Computed values

At the r2SCAN level, InMg$_{2}$SbN$_{4}$ [#31] shows a formation energy of -0.45 eV atom⁻¹.

At the r2SCAN level, TiOF [#123] shows a formation energy of -3.38 eV atom⁻¹.

According to optB86b-vdW, PmHCl$_{2}$ [#160] has a formation energy of -1.97 eV atom⁻¹.

At the HSE06 level, monoclinic ClMoO4Tb [C2/m, no. 12] shows a formation energy of -2.58 eV atom⁻¹.

According to r2SCAN+rVV10, Rb$_{2}$SiP$_{2}$ [#72] has a formation energy of -0.61 eV atom⁻¹.

At the r2SCAN level, ZnV$_{3}$ [#65] shows a formation energy of -0.04 eV atom⁻¹.

At the r2SCAN+U level, Ti$_{2}$Fe$_{4}$O$_{9}$ [#1] shows a formation energy of -2.29 eV atom⁻¹.

At the r2SCAN level, Al$_{3}$PdY$_{3}$Ge$_{2}$ [#189] shows a formation energy of -0.89 eV atom⁻¹.

At the r2SCAN level, CoSrF$_{5}$ [#14] shows a formation energy of -3.08 eV atom⁻¹.

At the r2SCANh level, wolframite-type NbScO$_{4}$ [#13] shows a formation energy of -3.39 eV atom⁻¹.

According to r2SCAN, NbTaB$_{3}$ [#63] has a formation energy of -0.82 eV atom⁻¹.

According to r2SCAN+rVV10, Tl$_{3}$AsO$_{4}$ [#173] has a formation energy of -1.20 eV atom⁻¹.

Experimentally, Fe2TiO5 (pseudobrookite, Cmcm) has a formation enthalpy of -1753.5 kJ/mol, or -2.2717 eV/atom (298 K). At the r2SCAN level, Fe2TiO5 [C2/c] shows a formation energy of -2.28 eV atom⁻¹.

According to r2SCAN, SnTi$_{2}$PbO$_{6}$ [#38] has a formation energy of -2.51 eV atom⁻¹.

At the r2SCAN level, HgMg$_{2}$Te$_{3}$ [#44] shows a formation energy of -0.76 eV atom⁻¹.

At the r2SCAN level, Co20Al3B6 [Fm-3m] shows a formation energy of -0.20 eV atom⁻¹.

According to r2SCAN+rVV10, Pr$_{3}$SbTe$_{2}$ [#12] has a formation energy of -1.66 eV atom⁻¹.

At the r2SCAN level, VCs$_{6}$F$_{12}$ [#148] shows a formation energy of -2.78 eV atom⁻¹.

According to r2SCAN, Cd$_{8}$Pt$_{4}$Ca$_{3}$ [#225] has a formation energy of -0.57 eV atom⁻¹.

At the r2SCAN level, Cr2AlC MAX phase [P63/mmc] shows a formation energy of -0.13 eV atom⁻¹.

At the r2SCAN level, Ga$_{2}$Sr$_{3}$P$_{4}$ [#15] shows a formation energy of -1.05 eV atom⁻¹.

At the r2SCAN+rVV10 level, NaLa5Mg4W4O24 [Cm] shows a formation energy of -3.09 eV atom⁻¹.

According to r2SCAN, C14 Laves phase Co$_{2}$Ta has a formation energy of -0.10 eV atom⁻¹.

At the r2SCAN level, Au$_{3}$Mg$_{2}$Sc [#164] shows a formation energy of -0.72 eV atom⁻¹.